Relaxed structures from a DFT study of interstitial Cl inside the layer in free-standing monolayer ZrNCl (β)

They can include metastable forms and reference structures, such as a clean host or a free molecule. Learned potentials proposed many of the starting structures, and made any amorphous part.

A slab (Cl55N54Zr54, charge +2, net moment 1 μB), relaxed in r2SCAN+rVV10:
163
Lattice="16.2167 9.3627 0 -16.2167 9.3627 0 0 0 22" pbc="T T F"
Cl 10.392 8.566 7.601
Cl 14.36 8.407 7.838
Cl 0.41 14.324 7.761
Cl -3.702 14.573 7.838
Cl -0.015 2.062 8.029
Cl 3.616 2.089 8.044
Cl -1.814 5.176 8.048
Cl 8.985 5.261 8.041
Cl -14.317 8.349 7.957
Cl -10.761 8.337 8.045
Cl -3.604 8.309 8.044
Cl 0.013 8.274 8.045
Cl -1.776 11.346 7.957
Cl 1.867 11.345 8.046
Cl 12.55 11.437 8.041
Cl -8.992 11.468 8.048
Cl -5.396 11.468 8.029
Cl 3.721 14.559 8.045
Cl -8.985 5.22 8.064
Cl -5.41 5.213 8.056
Cl 1.797 5.178 8.053
Cl 5.395 5.201 8.056
Cl -7.188 8.34 8.053
Cl 3.601 8.293 8.064
Cl 7.126 8.33 8.055
Cl 5.413 11.44 8.063
Cl 8.963 11.511 8.055
Zr 12.105 7.576 8.956
N -1.19 15.253 9.449
Zr -1.693 13.285 9.671
Zr 0.263 16.673 9.672
Zr 1.818 1.054 9.823
Zr -0.015 4.132 9.83
Zr 3.602 4.148 9.846
Zr -3.609 4.169 9.835
Zr 7.199 4.163 9.835
Zr -12.51 7.294 9.832
Zr -5.394 7.292 9.845
Zr -1.802 7.261 9.84
Zr 8.885 7.318 9.841
Zr 0.042 10.309 9.832
Zr -10.792 10.415 9.84
Zr -7.189 10.432 9.83
Zr -3.606 10.384 9.823
Zr 14.375 10.351 9.783
Zr 10.719 10.494 9.841
Zr 1.853 13.495 9.792
Zr -5.379 13.586 9.783
Zr -7.227 4.206 9.857
Zr 1.795 7.237 9.854
Zr -8.973 7.312 9.854
Zr 5.358 7.278 9.857
Zr 3.603 10.384 9.856
Zr 7.161 10.431 9.851
Zr 5.422 13.535 9.856
N 10.855 6.459 10.166
N 12.448 9.218 10.167
N -3.585 12.502 10.232
N -0.005 18.703 10.233
N -1.825 3.051 10.271
N 1.794 3.107 10.296
N 5.414 3.126 10.305
N -5.427 3.165 10.311
N -3.603 6.234 10.305
N -0.013 6.205 10.306
N 3.59 6.215 10.321
N 7.16 6.24 10.311
N -10.753 6.252 10.323
N -7.19 6.269 10.321
N -1.802 9.345 10.288
N 1.823 9.308 10.323
N -12.597 9.373 10.288
N -8.983 9.394 10.305
N -5.397 9.378 10.295
N 5.395 9.357 10.327
N 8.974 9.384 10.277
N 0.056 12.384 10.259
N -7.158 12.54 10.27
N 3.62 12.475 10.305
N 7.207 12.497 10.327
N 1.917 15.607 10.258
Cl -2.394 15.953 10.464
N 14.346 10.308 11.925
N -5.357 13.633 11.924
N -0.03 4.118 11.993
N 3.592 4.131 12.016
N -7.214 4.189 12.031
N -3.595 4.151 12.002
N 1.786 7.244 12.029
N -12.58 7.291 12.004
N -8.984 7.316 12.028
N -5.385 7.309 12.016
N -1.801 7.275 12.01
N 5.379 7.276 12.031
N 8.982 7.289 11.982
N -14.442 10.364 11.982
N -10.803 10.407 12.01
N -3.582 10.448 11.981
N 0.01 10.372 12.004
N 3.591 10.402 12.028
N 7.193 10.412 12.024
N 10.792 10.425 11.982
N -7.184 10.452 11.992
N -8.995 13.523 12.002
N 1.79 13.532 11.98
N 5.401 13.537 12.027
N -1.735 13.614 11.962
N -0.043 16.544 11.963
Zr -1.817 3.08 12.431
Zr 10.769 6.276 12.448
Zr 12.563 9.384 12.448
Zr -7.179 12.519 12.431
Zr -3.557 12.531 12.401
Zr 0.023 12.459 12.433
Zr 1.836 15.599 12.433
N -3.54 16.609 12.356
Zr -0.016 18.663 12.402
Zr 1.784 3.089 12.462
Zr -5.417 3.157 12.479
Zr -3.596 6.246 12.474
Zr -0.015 6.21 12.475
Zr 3.583 6.213 12.492
Zr 7.172 6.235 12.478
Zr -10.783 6.26 12.491
Zr -7.192 6.276 12.492
Zr 1.801 9.331 12.491
Zr -12.605 9.363 12.46
Zr -8.988 9.393 12.474
Zr -5.386 9.396 12.461
Zr -1.797 9.358 12.46
Zr 5.385 9.361 12.493
Zr 8.974 9.384 12.463
Zr -10.81 12.476 12.474
Zr 3.603 12.485 12.474
Zr 7.2 12.504 12.493
Zr -1.689 15.54 12.875
Cl -0.051 2.009 14.201
Cl -1.809 5.164 14.249
Cl 9.048 5.225 14.235
Cl 12.612 11.4 14.235
Cl -8.98 11.47 14.249
Cl -5.368 11.526 14.2
Cl -1.788 11.483 14.213
Cl 1.776 17.655 14.213
Cl 1.773 5.15 14.263
Cl -9.002 5.222 14.281
Cl -5.386 5.21 14.27
Cl 5.41 5.182 14.27
Cl -10.805 8.342 14.265
Cl -0.013 8.309 14.265
Cl 3.59 8.308 14.281
Cl 7.22 8.316 14.263
Cl 10.803 8.328 14.257
Cl -7.176 8.375 14.263
Cl -3.591 8.36 14.252
Cl -12.638 11.415 14.252
Cl 5.4 11.448 14.274
Cl 9.022 11.438 14.263
Cl 1.786 11.455 14.252
Cl 3.587 14.574 14.252
Cl 14.482 8.379 14.372
Cl -3.618 14.48 14.372
Cl 0.083 14.517 14.399

A slab (Cl55N54Zr54, charge +2, net moment 1 μB), relaxed in r2SCAN+rVV10:
163
Lattice="16.2167 9.3627 0 -16.2167 9.3627 0 0 0 22" pbc="T T F"
Cl 10.294 8.599 7.557
Cl 14.262 8.48 7.664
Cl -3.459 14.582 8.013
Cl -3.683 2.126 8.06
Cl -0.008 2.06 8.068
Cl -9.02 5.227 8.123
Cl -5.424 5.231 8.1
Cl -1.816 5.198 8.093
Cl 1.788 5.193 8.097
Cl 5.385 5.201 8.095
Cl 9.003 5.244 8.068
Cl -10.786 8.324 8.115
Cl -7.195 8.349 8.109
Cl -3.598 8.337 8.109
Cl -0.003 8.317 8.117
Cl 3.574 8.324 8.118
Cl 7.094 8.334 8.096
Cl -12.603 11.433 8.094
Cl -1.772 11.434 8.117
Cl 1.808 11.438 8.144
Cl -8.994 11.46 8.099
Cl -5.369 11.493 8.099
Cl 5.375 11.46 8.128
Cl 8.934 11.531 8.094
Cl 0.057 14.563 8.146
Cl 3.622 14.556 8.146
Cl 1.855 17.643 8.1
Zr 12.026 7.558 8.827
Zr 14.381 10.357 9.792
Zr -0.017 4.137 9.868
Zr -7.239 4.21 9.903
Zr -3.617 4.173 9.866
Zr 3.593 4.152 9.886
Zr 7.19 4.158 9.876
Zr -12.534 7.292 9.925
Zr -8.987 7.311 9.913
Zr -5.4 7.297 9.897
Zr -1.807 7.274 9.899
Zr 1.782 7.256 9.905
Zr 5.347 7.283 9.898
Zr 8.877 7.315 9.869
Zr -14.396 10.406 9.877
Zr -10.8 10.41 9.899
Zr -7.193 10.43 9.889
Zr -3.6 10.395 9.907
Zr 0.018 10.35 9.929
Zr 3.587 10.394 9.931
Zr 7.147 10.436 9.896
Zr 10.71 10.499 9.86
Zr -1.743 13.38 9.943
Zr 5.403 13.539 9.933
Zr -5.384 13.58 9.857
Zr 0.221 16.621 9.927
Zr 1.837 13.494 9.955
N 10.873 6.451 10.144
N 12.411 9.227 10.11
N -1.829 3.049 10.294
N 1.79 3.114 10.336
N 5.406 3.125 10.349
N -5.438 3.168 10.347
N 7.155 6.238 10.34
N -16.201 9.356 10.289
N 8.964 9.385 10.301
N -7.167 12.539 10.323
N -3.609 6.238 10.351
N -0.018 6.214 10.354
N 3.58 6.224 10.361
N -10.769 6.252 10.394
N -7.2 6.271 10.37
N 1.805 9.33 10.391
N -12.596 9.365 10.366
N -8.989 9.392 10.364
N -5.4 9.382 10.356
N -1.807 9.355 10.377
N 5.381 9.363 10.378
N 0.039 12.424 10.411
N -3.598 12.504 10.353
N 3.611 12.475 10.407
N 7.192 12.502 10.381
N 1.902 15.589 10.417
Cl -2.361 16.79 10.399
N -1.493 15.384 10.529
N 14.315 10.308 11.946
N -3.602 4.144 12.034
N -0.041 4.118 12.029
N 7.211 4.166 12.043
N 8.988 7.287 11.998
N -14.427 10.389 12.048
N 10.804 10.41 12.006
N -5.385 13.627 11.989
N 3.59 4.141 12.056
N -7.217 4.184 12.076
N 1.781 7.245 12.079
N -12.566 7.298 12.105
N -8.985 7.316 12.087
N -5.392 7.302 12.067
N -1.809 7.268 12.07
N 5.379 7.275 12.069
N -10.802 10.416 12.07
N -3.599 10.425 12.074
N 0.006 10.358 12.106
N 3.591 10.394 12.104
N 7.194 10.409 12.066
N -7.192 10.452 12.051
N -1.766 13.458 12.15
N 1.805 13.522 12.125
N 5.403 13.538 12.106
N 0.075 16.645 12.121
N -3.556 16.556 12.41
Zr -5.418 3.144 12.51
Zr -1.831 3.072 12.457
Zr 1.782 3.105 12.504
Zr 5.4 3.122 12.522
Zr -3.603 6.236 12.522
Zr -0.022 6.204 12.524
Zr 3.581 6.216 12.534
Zr 7.173 6.238 12.512
Zr -7.194 6.269 12.543
Zr 10.769 6.268 12.485
Zr -12.601 9.378 12.541
Zr -8.992 9.395 12.535
Zr -5.401 9.381 12.527
Zr 5.389 9.355 12.544
Zr 8.98 9.379 12.49
Zr 12.561 9.36 12.511
Zr -7.199 12.521 12.489
Zr -3.601 12.489 12.542
Zr 7.204 12.499 12.547
Zr -0.006 18.719 12.49
Zr -10.771 6.262 12.569
Zr -1.807 9.342 12.551
Zr 1.802 9.318 12.564
Zr 0.036 12.415 12.593
Zr 3.616 12.474 12.576
Zr 1.88 15.61 12.599
Zr -1.672 15.508 12.764
Cl -0.07 2.037 14.256
Cl 3.587 2.084 14.31
Cl -1.821 5.146 14.291
Cl -8.984 5.217 14.344
Cl -5.387 5.191 14.312
Cl 1.768 5.15 14.308
Cl 5.409 5.191 14.311
Cl 9.032 5.24 14.281
Cl -3.609 8.324 14.32
Cl -0.013 8.273 14.335
Cl 3.6 8.287 14.338
Cl 7.228 8.309 14.297
Cl 10.777 8.333 14.296
Cl -14.386 8.352 14.339
Cl -10.78 8.358 14.338
Cl -7.181 8.367 14.322
Cl 5.421 11.431 14.343
Cl 9.03 11.427 14.298
Cl 12.603 11.382 14.272
Cl -8.986 11.483 14.304
Cl -5.41 11.515 14.291
Cl 14.48 8.37 14.367
Cl -1.807 11.398 14.357
Cl 1.809 11.415 14.369
Cl -3.611 14.509 14.391
Cl 0.043 14.541 14.443
Cl 3.629 14.572 14.372

A slab (Cl55N54Zr54, charge +2, net moment 1 μB), relaxed in r2SCAN+rVV10:
163
Lattice="16.2167 9.3627 0 -16.2167 9.3627 0 0 0 22" pbc="T T F"
Cl 10.468 8.502 7.629
Cl 0.587 14.494 7.561
Cl -14.164 8.431 7.735
Cl 14.356 8.396 7.736
Cl -3.626 14.538 7.893
Cl -0.004 2.009 8.015
Cl 3.625 2.098 8.018
Cl -8.979 5.221 8.035
Cl -5.404 5.2 8.027
Cl -1.808 5.159 8.017
Cl 1.792 5.172 8.018
Cl 5.397 5.203 8.027
Cl 8.991 5.242 8.023
Cl -10.742 8.342 8.024
Cl -7.187 8.336 8.032
Cl -3.608 8.307 8.019
Cl 0 8.285 8.01
Cl 3.591 8.307 8.024
Cl 7.141 8.326 8.024
Cl -1.8 11.39 7.959
Cl 1.834 11.392 8.004
Cl 12.573 11.422 8.011
Cl -8.989 11.467 8.029
Cl -5.406 11.464 8.019
Cl 5.405 11.454 8.026
Cl 8.977 11.49 8.023
Cl 3.747 14.602 8.031
Zr 12.157 7.516 9.045
Zr 0.333 16.688 9.177
N -1.07 15.242 9.442
Zr -1.755 13.319 9.713
Zr 1.815 13.546 9.736
Zr -3.601 4.146 9.803
Zr -0.015 4.127 9.798
Zr -7.217 4.188 9.825
Zr 3.602 4.155 9.811
Zr 7.199 4.169 9.817
Zr -12.501 7.305 9.807
Zr -8.962 7.307 9.829
Zr -5.391 7.278 9.82
Zr -1.803 7.261 9.808
Zr 1.789 7.252 9.812
Zr 5.361 7.287 9.82
Zr 8.902 7.309 9.822
Zr 0.023 10.34 9.793
Zr 14.387 10.309 9.761
Zr -14.391 10.404 9.797
Zr -10.783 10.421 9.813
Zr -7.189 10.428 9.819
Zr -3.619 10.376 9.808
Zr 3.59 10.407 9.808
Zr 7.168 10.425 9.814
Zr 10.741 10.466 9.816
Zr 5.423 13.538 9.819
Zr -5.399 13.577 9.797
N 12.486 9.224 10.138
N -1.813 3.018 10.238
N 10.854 6.42 10.16
N 8.979 9.377 10.248
N 0.032 12.429 10.21
N -3.626 12.48 10.244
N 3.585 12.512 10.249
N 1.83 15.717 10.199
N 0.034 18.552 10.176
N -5.416 3.142 10.279
N 1.795 3.098 10.258
N 5.411 3.129 10.28
N -3.597 6.218 10.273
N -0.012 6.204 10.267
N 3.585 6.225 10.279
N 7.162 6.245 10.284
N -10.747 6.257 10.296
N -7.186 6.254 10.293
N -1.804 9.349 10.259
N 1.807 9.332 10.274
N -12.595 9.375 10.252
N -8.984 9.391 10.287
N -5.405 9.363 10.279
N 5.383 9.37 10.281
N -7.173 12.532 10.269
N 7.207 12.495 10.287
Cl -2.15 16.047 10.496
N 14.378 10.274 11.892
N -14.445 10.367 11.94
N -5.373 13.627 11.941
N 1.777 13.576 11.918
N -3.584 4.132 11.966
N -0.03 4.118 11.955
N 3.586 4.143 11.98
N -7.205 4.17 11.996
N 7.212 4.167 11.984
N -12.58 7.285 11.963
N -8.976 7.309 12.003
N -5.38 7.289 11.991
N -1.799 7.275 11.975
N 1.78 7.265 11.983
N 5.375 7.287 11.99
N 8.989 7.289 11.961
N -10.808 10.407 11.983
N -7.187 10.444 11.981
N -3.592 10.424 11.969
N 0 10.41 11.962
N 3.583 10.426 11.972
N 7.19 10.41 11.984
N 10.81 10.393 11.956
N 5.397 13.533 11.985
N -1.788 13.617 11.953
N -0.071 16.551 12.197
Zr -5.405 3.124 12.444
Zr -1.814 3.06 12.395
Zr 1.785 3.102 12.424
Zr 5.402 3.123 12.447
Zr -3.589 6.23 12.442
Zr -0.014 6.216 12.434
Zr 3.579 6.231 12.449
Zr -12.601 9.366 12.428
Zr -5.392 9.375 12.447
Zr -1.796 9.36 12.43
Zr 1.791 9.356 12.439
Zr 5.38 9.372 12.447
Zr 8.981 9.377 12.44
Zr -7.189 12.522 12.429
Zr -3.591 12.505 12.406
Zr 0 12.498 12.401
Zr 3.59 12.501 12.418
Zr 1.846 15.602 12.409
N -3.568 16.599 12.355
Zr -0.008 18.688 12.397
Zr 7.176 6.247 12.452
Zr -10.773 6.253 12.458
Zr -7.184 6.255 12.462
Zr 10.802 6.299 12.467
Zr 12.574 9.304 12.454
Zr -8.987 9.388 12.453
Zr 7.202 12.493 12.453
Zr -1.886 15.547 12.951
Cl -0.033 2.025 14.176
Cl -9.005 5.209 14.245
Cl -5.377 5.186 14.234
Cl -1.801 5.158 14.211
Cl 1.771 5.165 14.221
Cl 5.391 5.195 14.235
Cl 9.023 5.228 14.229
Cl -10.816 8.334 14.233
Cl -3.585 8.338 14.226
Cl -0.008 8.326 14.221
Cl 3.577 8.332 14.231
Cl 7.189 8.326 14.228
Cl -7.18 8.353 14.241
Cl -12.65 11.416 14.217
Cl 9.012 11.443 14.227
Cl 12.633 11.386 14.2
Cl -8.998 11.465 14.23
Cl -5.386 11.49 14.198
Cl -1.785 11.469 14.191
Cl 1.783 11.486 14.196
Cl 5.383 11.456 14.226
Cl 3.584 14.576 14.212
Cl 1.789 17.659 14.201
Cl 10.712 8.376 14.274
Cl 14.513 8.417 14.403
Cl -3.651 14.394 14.439
Cl 0.076 14.501 14.37

A slab (Cl55N54Zr54, net moment 1 μB), relaxed in r2SCAN+rVV10:
163
Lattice="16.2167 9.3627 0 -16.2167 9.3627 0 0 0 22" pbc="T T F"
Cl 0.317 2.652 7.632
Cl 13.646 7.88 7.631
Cl -13.762 8.313 7.632
Cl 3.842 2.219 7.847
Cl -8.99 5.191 8.048
Cl -5.393 5.183 8.049
Cl -1.817 5.227 8.033
Cl 5.441 5.252 8.045
Cl 1.898 5.354 8.026
Cl -10.631 8.331 8.026
Cl 0 8.346 8.048
Cl -8.949 11.45 8.045
Cl 1.791 11.465 8.049
Cl 3.618 14.54 8.033
Cl 8.992 5.192 8.07
Cl -7.164 8.311 8.058
Cl -3.598 8.317 8.061
Cl 7.174 8.337 8.078
Cl 10.608 8.34 8.084
Cl 3.615 8.367 8.058
Cl -5.411 11.408 8.078
Cl -1.809 11.432 8.062
Cl 8.995 11.444 8.062
Cl 12.656 11.393 8.061
Cl 5.403 11.452 8.061
Cl -3.691 14.381 8.084
Cl -0.022 14.628 8.061
Cl 16.009 9.244 8.25
Zr 1.897 1.096 9.233
Zr -3.588 4.14 9.833
Zr 0.037 4.162 9.754
Zr 3.634 4.193 9.802
Zr -12.595 7.315 9.754
Zr -8.982 7.282 9.842
Zr -1.792 7.275 9.847
Zr 1.814 7.307 9.842
Zr 12.573 7.26 9.8
Zr -10.769 10.415 9.803
Zr 1.791 13.549 9.833
Zr 5.404 13.537 9.847
Zr 7.221 4.17 9.857
Zr -5.391 7.268 9.861
Zr 5.406 7.304 9.871
Zr 8.983 7.284 9.883
Zr -7.189 10.394 9.871
Zr -3.604 10.384 9.879
Zr -0.005 10.413 9.857
Zr 3.598 10.424 9.862
Zr 7.19 10.414 9.879
Zr 10.778 10.392 9.858
Zr 14.383 10.36 9.913
Zr -5.418 13.502 9.883
Zr -1.829 13.502 9.858
Zr 9.015 13.516 9.857
Zr -0.054 16.641 9.913
N 1.859 3.062 10.174
N -12.636 9.443 10.174
N -1.764 3.075 10.253
N 5.42 3.13 10.276
N -7.192 6.229 10.312
N -3.592 6.223 10.305
N 0.02 6.231 10.274
N 7.19 6.243 10.335
N 10.781 6.225 10.323
N -10.811 6.266 10.275
N 3.615 6.263 10.311
N -5.399 9.342 10.336
N -8.986 9.364 10.311
N -1.794 9.353 10.321
N 1.798 9.384 10.312
N 5.39 9.38 10.336
N 12.587 9.363 10.3
N -7.216 12.47 10.335
N -0.004 12.501 10.303
N 3.592 12.505 10.305
N 7.202 12.497 10.321
N 10.823 12.473 10.303
N -1.816 15.583 10.3
N 1.78 15.662 10.253
N 8.969 9.371 10.351
N -3.617 12.446 10.351
N 0.693 0.401 10.756
N 1.565 0.904 11.871
N 0.04 4.133 11.944
N -12.618 7.332 11.944
N -3.571 4.129 11.996
N 3.581 4.153 11.964
N 7.192 4.153 12.03
N -9.002 7.277 12.011
N -5.389 7.257 12.032
N -1.782 7.264 12.013
N 1.8 7.292 12.011
N 5.396 7.294 12.046
N 12.581 7.264 12.037
N -10.83 10.389 11.964
N -7.203 10.391 12.046
N -0.003 10.419 12.026
N 3.589 10.432 12.032
N 10.796 10.392 12.03
N 14.405 10.369 12.034
N -1.819 13.518 12.03
N 9.021 13.515 12.026
N 1.79 13.57 11.996
N 5.399 13.551 12.013
N -0.036 16.654 12.034
N 8.988 7.284 12.054
N -3.6 10.373 12.053
N 7.183 10.422 12.053
N -5.415 13.506 12.054
Zr 1.782 3.092 12.327
Zr -12.649 9.361 12.327
Zr -1.778 3.108 12.433
Zr 5.388 3.112 12.429
Zr 0.019 6.226 12.44
Zr -10.816 6.268 12.44
Zr 1.802 15.633 12.433
Zr -7.198 6.23 12.478
Zr -3.583 6.219 12.465
Zr 3.593 6.241 12.465
Zr 7.189 6.238 12.496
Zr 10.789 6.23 12.49
Zr -5.402 9.339 12.498
Zr 12.573 9.33 12.475
Zr -9.016 9.356 12.465
Zr -1.792 9.35 12.485
Zr 1.796 9.378 12.478
Zr 5.386 9.379 12.498
Zr 8.982 9.367 12.503
Zr -7.221 12.471 12.496
Zr -3.615 12.46 12.502
Zr -0.007 12.501 12.47
Zr 3.594 12.514 12.465
Zr 7.201 12.499 12.485
Zr 10.822 12.47 12.47
Zr -1.851 15.588 12.475
Zr 16.103 9.298 12.705
Cl 3.448 1.991 14.127
Cl -1.757 5.159 14.242
Cl 1.796 5.163 14.227
Cl -10.848 8.338 14.227
Cl 3.588 14.626 14.242
Cl -3.586 2.069 14.263
Cl 0.002 2.096 14.29
Cl -9.016 5.215 14.272
Cl -5.373 5.173 14.272
Cl 5.354 5.16 14.268
Cl 8.98 5.185 14.302
Cl -14.401 8.317 14.29
Cl -7.214 8.299 14.285
Cl -3.582 8.282 14.288
Cl 0.007 8.311 14.272
Cl 3.58 8.33 14.285
Cl 7.182 8.328 14.306
Cl 10.793 8.322 14.297
Cl -9.072 11.421 14.268
Cl -5.414 11.42 14.306
Cl -1.793 11.441 14.29
Cl 1.793 11.487 14.272
Cl 5.38 11.483 14.288
Cl 9.011 11.453 14.29
Cl -3.614 14.55 14.297
Cl -0.002 14.587 14.263
Cl 14.327 8.272 14.369

A slab (Cl55N54Zr54, net moment 1 μB), relaxed in r2SCAN+rVV10:
163
Lattice="16.2167 9.3627 0 -16.2167 9.3627 0 0 0 22" pbc="T T F"
Cl -3.599 2.13 7.878
Cl -0.009 2.13 7.878
Cl 3.645 2.105 7.851
Cl -9.004 5.206 7.874
Cl -5.414 5.223 7.873
Cl -1.803 5.243 7.873
Cl 1.808 5.224 7.872
Cl 5.399 5.206 7.874
Cl 8.974 5.182 7.873
Cl -10.79 8.319 7.872
Cl -7.208 8.323 7.874
Cl -3.611 8.326 7.874
Cl 0.005 8.326 7.874
Cl 3.603 8.323 7.874
Cl 7.184 8.319 7.873
Cl 10.771 8.293 7.878
Cl 14.414 8.323 7.897
Cl -9.01 11.437 7.874
Cl -5.421 11.427 7.872
Cl -1.803 11.396 7.852
Cl 1.816 11.427 7.873
Cl 5.405 11.437 7.874
Cl 8.967 11.468 7.852
Cl -3.651 14.547 7.878
Cl 0.045 14.546 7.878
Cl 3.638 14.544 7.873
Cl 1.84 17.655 7.878
Zr -1.803 1.111 9.698
Zr 1.886 1.09 9.659
Zr -7.22 4.178 9.682
Zr -3.615 4.191 9.682
Zr 0.009 4.191 9.682
Zr 3.614 4.179 9.682
Zr 7.2 4.158 9.682
Zr 12.552 7.248 9.698
Zr -12.584 7.277 9.682
Zr -9.004 7.284 9.68
Zr -5.41 7.288 9.681
Zr -1.803 7.291 9.682
Zr 1.805 7.288 9.68
Zr 5.398 7.284 9.68
Zr 8.978 7.277 9.682
Zr -10.792 10.405 9.682
Zr -7.211 10.398 9.681
Zr -3.614 10.385 9.682
Zr 0.008 10.385 9.682
Zr 3.605 10.398 9.681
Zr 7.186 10.405 9.682
Zr 10.725 10.453 9.659
Zr -1.803 13.427 9.659
Zr -5.427 13.501 9.682
Zr 1.821 13.501 9.682
Zr 5.412 13.52 9.682
Zr 0.06 16.61 9.698
N 0.174 0.102 10.089
N 5.405 3.122 10.141
N -5.424 3.167 10.141
N -1.803 3.193 10.128
N 1.818 3.166 10.14
N -10.788 6.233 10.139
N 7.182 6.233 10.139
N 10.748 6.207 10.128
N -7.208 6.251 10.142
N -3.608 6.268 10.139
N 0.003 6.268 10.139
N 3.602 6.251 10.142
N -12.566 9.356 10.14
N -9.003 9.359 10.142
N -5.414 9.359 10.142
N -1.803 9.362 10.142
N 1.809 9.359 10.142
N 5.397 9.359 10.142
N 8.961 9.356 10.14
N 12.437 9.465 10.089
N -3.635 12.447 10.14
N 0.029 12.447 10.14
N -7.229 12.468 10.139
N 3.623 12.468 10.139
N 7.206 12.485 10.142
N -1.803 15.403 10.09
N 1.863 15.569 10.128
Cl 14.414 8.323 10.991
N 1.863 1.077 11.871
N -1.803 1.241 11.909
N -7.228 4.178 11.861
N -3.635 4.199 11.86
N 0.029 4.199 11.859
N 3.623 4.178 11.861
N 7.206 4.161 11.859
N 12.438 7.183 11.909
N -12.567 7.29 11.859
N -9.003 7.287 11.859
N -5.414 7.287 11.859
N -1.803 7.284 11.859
N 1.808 7.287 11.859
N 5.397 7.287 11.859
N 8.961 7.29 11.86
N -10.788 10.413 11.861
N -7.208 10.395 11.859
N -3.608 10.378 11.861
N 0.003 10.378 11.861
N 3.603 10.395 11.859
N 7.183 10.413 11.861
N 10.748 10.439 11.871
N -5.424 13.48 11.86
N -1.803 13.453 11.871
N 1.818 13.48 11.86
N 5.405 13.524 11.859
N 0.173 16.545 11.909
Zr 0.058 0.035 12.299
Zr -5.426 3.144 12.318
Zr 1.821 3.144 12.318
Zr 5.412 3.125 12.319
Zr -1.803 3.219 12.34
Zr -10.792 6.241 12.318
Zr -7.211 6.248 12.32
Zr 3.605 6.248 12.32
Zr 7.186 6.241 12.318
Zr 10.726 6.194 12.34
Zr -3.613 6.261 12.318
Zr 0.008 6.261 12.318
Zr -12.584 9.369 12.318
Zr -9.004 9.362 12.32
Zr -5.41 9.358 12.32
Zr -1.803 9.355 12.319
Zr 1.805 9.359 12.32
Zr 5.399 9.362 12.32
Zr 8.979 9.369 12.318
Zr 12.553 9.397 12.299
Zr -7.22 12.467 12.318
Zr -3.615 12.456 12.318
Zr 0.009 12.456 12.318
Zr 3.614 12.468 12.318
Zr 7.2 12.488 12.319
Zr -1.803 15.537 12.299
Zr 1.885 15.557 12.34
Cl 0.044 2.1 14.121
Cl 3.638 2.101 14.127
Cl -9.01 5.209 14.127
Cl -5.421 5.219 14.128
Cl -1.803 5.25 14.148
Cl 1.816 5.219 14.128
Cl 5.404 5.209 14.126
Cl 8.967 5.178 14.148
Cl -10.79 8.327 14.128
Cl -7.208 8.323 14.127
Cl -3.611 8.32 14.127
Cl 0.005 8.32 14.127
Cl 3.603 8.323 14.127
Cl 7.185 8.327 14.128
Cl 14.413 8.323 14.096
Cl -14.377 8.353 14.121
Cl 10.771 8.353 14.121
Cl -9.005 11.44 14.126
Cl -5.414 11.423 14.128
Cl -1.803 11.404 14.127
Cl 1.808 11.423 14.128
Cl 5.399 11.44 14.127
Cl 8.974 11.464 14.128
Cl 12.567 11.462 14.121
Cl -3.598 14.517 14.121
Cl -0.008 14.516 14.121
Cl 3.644 14.541 14.148
